Computed values

gaseous CF; ωB97M-V//PBE0-D3(BJ); multiplicity (2S + 1) of the ground state: 2
gaseous FeO(OH)2⁺, cation of: dihydroxooxoiron; ωB97M-V//ωB97X-D3(BJ) (remark: a ground state's spin is unsure; spin-contaminated); multiplicity of the most stable spin state: 4
gaseous RhHF2, name: difluorohydridorhodium; ωB97M-V//ωB97X-D3(BJ); multiplicity of the most stable spin state: 3
gaseous CrBr3⁻, anion of: chromium tribromide; ωB97M-V//ωB97X-D3(BJ); multiplicity of the most stable spin state: 5